In3AlN3Sb [P3m1] by DFT (r2SCAN) → density of states within about 0.2 eV of the Fermi level 0.093 states/eV per atom
MoIrGeSi [Cmmm] by SevenNet-l3i5 (machine-learned potential) → bulk modulus 227 GPa